DFT results

compound	symmetry	case	method	remark	result
monoclinic GeIrPtSi	Pm	(010) biaxial strain, ε = +0.75%	DFT-r2SCAN	-	volume per atom 15.4 Å³/atom
CsCrTeO6	P312	at 5 GPa	DFT-r2SCAN	-	volume per atom 15.5 Å³/atom
rhombohedral CaPS3	R-3	-	r2SCAN+D3(BJ)	-	hole eff. mass (directional harmonic avg.) 1.468 m_0
triclinic C10H6S2	P-1	pressure: 2 GPa	SCC-DFTB+LJ (tight binding)	-	computed E_gap 2.59 eV
tetragonal Cd2GeS4	I-42m	-	TASK	-	electron band mass 0.32 m_0
CuAu-ordered InGaP2	P-4m2	-1.2% biaxial strain in the (001) plane	DFT-PBEsol	doubtful	average high-frequency dielectric constant 11.23; long-wavelength index of refraction (isotropic average) 3.351
tetragonal Cl2Fe2O4Sr3	I4/mmm	-	HSEsol	-	magnetic moment per atom 0.73 μ_B/atom
L12-ordered Au3Cu	-	ε_biax = +2% in the (111) plane, all other strains zero	DFT-PBEsol	doubtful	density of states within about 0.2 eV of the Fermi energy 0.327 states/eV per atom; Fermi-surface average of v_F 8.555 10⁵ m/s; strain energy 12.63 meV per atom